* bare Mo(110) vs. a-SiO₂ (4.1 OH/nm²), initial uptake of MoCl5 after the inhibitor tris(dimethylamino)(methyl)silane (100 Pa; a layer with a one-molecule gap in each cell wherever it stays), precursor pressure at the surface 10 Pa: transition-state theory on rev-vdW-DF2//r2SCAN+rVV10 (no better than guessing on published processes) (remark: this method missed its lab check on sticking probabilities; first steps on ideal surfaces, not a film's selectivity; one patch of a glass that a learned potential made; the slab has a lower form; this approach missed its lab check on selectivity; uptake on Mo(110) may be too high; uptake on SiO2 is rough) log10 of the uptake rate ratio of Mo(110) to SiO₂ at 250 °C 1.7, log10 of the uptake rate ratio of Mo(110) to SiO₂ at 400 °C 2.5
* β-Si3N4(0001) with 6.0 NH2 and 6.0 NH per nm², band of the scissor of NH2 bonded to Si (3 modes per cell) at the reacting site after the step N-H* + Hf(NMe2)4 → N-Hf(NMe2)3* + HNMe2, 1.5 nm² cell: DFT (PBEsol) (remark: not checked against measurements; the product may have lower forms; rough, from few k-points) IR intensity per cell summed over both in-plane directions 33 km/mol
* (101)-oriented α-cristobalite SiO₂ with a single-silanol surface concentration of 4.9 × 10¹⁴ cm⁻², surface O atom (bonded to Si, and to Hf of the adsorbate; 0.3 Å below the adsorbate-free surface's top heavy atom) beside the adsorbed product of the step O-Hf(C5H5)(NMe2)2* → O-Hf(C5H5)(NMeCH2)* + HNMe2 (earlier: HfCp(NMe2)3 binds at O-H and loses NMe2 as HNMe2), surface coverage 0.61 nm⁻²: r2SCAN+rVV10 (remark: the product may have lower forms) bond distance R(O–Si) 1.60 Å, length of the O-Hf bond to the adsorbed species 1.97 Å
* InGaZnO₄ with an amorphous structure, O atom (bonded to 1 In, 1 Ga and 1 Zn; to 2 In, 1 Ga and 1 Zn without the defect; 1.97 Å from the defect) at an O vacancy (charge +2; the missing O was bonded to 1 In, 1 Ga and 2 Zn; nearest metals Zn at 1.9 Å, Ga at 2.4 Å, Zn at 2.5 Å, In at 2.6 Å and Ga at 3.4 Å): LAK on r2SCAN geometries (remark: such values missed their lab check; a learned potential made the glass; includes a lasting rearrangement of the glass) nuclear quadrupole coupling constant C_Q of ¹⁷O 4.57 MHz
* the gas-phase dissociative ionization e⁻ + HfF3(NMe2) → HfF3 + NMe2⁺ + 2 e⁻: r2SCAN-D4//ωB97X-D3(BJ) (remark: not checked against measurements; a ground state's spin is unsure; the ion is taken intact, though it has a lower isomer) reaction threshold energy from thermochemistry at 0 K 12.52 eV
* 0.50 ML O/Mo(110) in the (2×1) phase (3-fold hollow sites), inhibitor layer of (dimethylamino)trimethylsilane (bound by SiMe3(NMe2) → SiC3H9* + C2H6N*), 1.82 nm² supercell: optB88-vdW//r2SCAN+rVV10 (remark: r2SCAN+rVV10 missed its lab check on layers' densities and losses; sensitive to the site) maximum coverage before sites run out or added molecules gain over 0.6 eV less than the first 1.1 molecules per nm²
* the reaction Ru(dmbd)* → Ru* + dmbd* on Al-terminated RuAl(100), dmbd: 2,3-dimethylbutadiene: RPBE//rev-vdW-DF2 (remark: this method puts whole depositions too far uphill) energy of reaction with all species adsorbed separately 0.66 eV
* Rh (Fm-3m), interstitial He, most stable site, He taken from He gas: RPBE on rescaled r2SCAN geometries (remark: not checked against measurements) solution energy without ZPE correction 5.12 eV, energy of solution corrected for zero-point vibrations using r2SCAN frequencies 5.21 eV
* the transition state of the gas-phase reaction Al(CH3CH(CH3)O)(CH3)2 + cyclo[OSiH2OSiH2OSiH2OSiH2] → Al(OSiH2OSiH2OSiH2OSiH2CH3)(CH3CH(CH3)O)(CH3), singlet path; second reactant: a molecular model of a siloxane ring of four Si; surface modeled: silica: ωB97X-D3(BJ) Al-C distance (breaking bond) 2.11 Å, Mayer bond order (MBO) of the Al–C bond being broken 0.57, Si-O distance (breaking bond) 1.89 Å, Mayer bond order (MBO) of the Si–O bond being broken 0.59, distance between the Al and O atoms of the bond being made 1.80 Å, Mayer bond order of the forming Al-O bond 0.73
* otherwise H-terminated Si(001)-(2×1) with rebonded SB steps, reaction AsH2* + H* → AsH* + H2(g) (elimination from an adsorbed fragment; the group's H leaves with the other site's H) at two neighbouring rebonded atoms at a step's foot (Si-AsH2 and Si-H), 4.73 nm² surface cell: RPBE//r2SCAN+rVV10 (remark: not checked against measurements) energy change of reaction to the separated products at the most favorable site identified 0.94 eV
* perovskite SrSnO3, (110) film at -2% biaxial strain, space group Pnma, pseudocubic axes a ≤ b: PBEsol on r2SCAN+rVV10 geometries (remark: not checked against measurements) average a-axis dynamical effective charge of strontium 2.54 e, bb component of the Born effective charge tensor averaged over Sr sites 2.54 e, average Born effective charge of Sr along the c axis 2.49 e, average a-axis dynamical effective charge of tin 4.28 e, bb component of the Born effective charge tensor averaged over Sn sites 4.28 e, average Born effective charge of Sn along the c axis 4.24 e
* P42/nmc-phase HfO₂ (tetragonal), epitaxial constraint: polar phase (001), biaxial strain +1%, orientation chosen by lowest energy for this phase: DFT-LDA (remark: not checked against measurements) min(a_pc, b_pc, c_pc) 4.977 Å, intermediate axis length of the pseudocubic unit cell 5.027 Å, longest pseudocubic lattice constant 5.234 Å
* BaCu2As2 (I4/mmm), r2SCAN structure: HSE06 + Boltzmann transport with a constant mean free path (remark: the same calculation in r2SCAN missed its lab check) Hall carrier concentration n_H at 295 K (from the magnitude of the mean R_H) 4.93 ×10²² cm⁻³, μ_H(295 K) per nm of mean free path 0.770 cm2/V·s
* H/O/TiN(111) with a full O layer on the next-layer N sites and an H:O ratio of 1:3, H sitting on O, tricarbonyl(trimethylenemethane)ruthenium adsorbed on a full inhibitor layer of trimethoxy(propyl)silane (bound by Si(nPr)(OMe)3 + H* → SiC5H13O2* + CH4O; 1.8 per nm²), less one molecule per cell,, 1.62 nm² supercell: transition-state theory on rev-vdW-DF2//r2SCAN+rVV10 (remark: not checked against measurements; with estimated vibrations) Arrhenius E_a for molecular desorption at 250 °C 0.57 eV, log10 of the first-order rate constant for molecular desorption in s⁻¹ at 150 °C 10.8, log10 of the first-order rate constant for molecular desorption in s⁻¹ at 250 °C 12.1, log10 of the first-order rate constant for molecular desorption in s⁻¹ at 350 °C 13.0
* TaF₂⁺ + H + 2e⁻ channel in electron ionization of gaseous TaHF₂: ωB97M-V//ωB97X-D3(BJ) (remark: not checked against measurements; a ground state's spin is unsure) reaction threshold energy from thermochemistry at 0 K 11.23 eV
* CH₃C(CH)C(CH₂)CH₂* + O* → CH₃C(C)C(CH₂)CH₂* + OH* on Ru(101̄5): harmonic transition-state theory on r2SCAN+rVV10//rev-vdW-DF2 (remark: the same calculation in rev-vdW-DF2 missed its lab check on barriers) base-10 logarithm of the per-site forward rate constant in s⁻¹ at 200 °C and unit coverages 2.8, base-10 logarithm of the per-site forward rate constant in s⁻¹ at 300 °C and unit coverages 4.6, base-10 logarithm of the per-site forward rate constant in s⁻¹ at 400 °C and unit coverages 5.9, base-10 logarithm of the per-site reverse rate constant in s⁻¹ at 300 °C and unit coverages 1.2